Computed values

Crystal & Symmetry & Case & Functional & Remark & Electron affinity [eV] & experiment \\
\hline
BN & P$\bar{6}$m2, hexagonal & two-dimensional crystal, 1-layer & LDA & - & 1.48 & BN (cubic, F-43m): electron affinity = -0.3 eV \\
cinnabar-type HgSe & P3121 & (10-10) surface, 9.8 Å film & r2SCAN & - & 4.56 & - \\
Ga$_{2}$TeSe & R3m, rhombohedral & two-dimensional crystal, 1-layer & vdW-DF2 & doubtful & 3.80 & - \\
3R-MoS$_{2}$ & - & two-dimensional crystal, 1-layer & HSE06 & - & 3.93 & MoS2 (P63/mmc): electron affinity = 4 eV \\